Calculated properties

formula & space group & functional & 400–700 nm absorption cross section per volume of a sphere in water in the small-particle limit [μm²/μm³] & 700–1350 nm absorption cross section per volume of a sphere in water in the small-particle limit [μm²/μm³] \\
\hline
Ba3Pd2Sb3 & Cmcm & r²SCAN+rVV10 & 17 & 5.2 \\
LaCoCuGe$_{2}$ & I$\bar{4}$m2 & r2SCAN & 16 & 6.6 \\
La3Rh7Sn2 & R-3m & r2SCAN & 15 & 3.4 \\
CaLa$_{2}$Rh$_{9}$ & R$\bar{3}$m & r2SCAN & 13 & 3.5 \\
TaPd$_{5}$Au$_{2}$ & I4/mmm & r2SCAN & 11 & 3.2 \\
Pr$_{2}$Ni$_{5}$B$_{4}$ & C2/m & r2SCAN & 17 & 5.2 \\
YSc$_{2}$CBi & P4/mmm & r2SCAN & 15 & 9.3 \\
Ag$_{4}$SiTe$_{5}$ & I4 & r²SCAN+rVV10 & 17 & 9.4 \\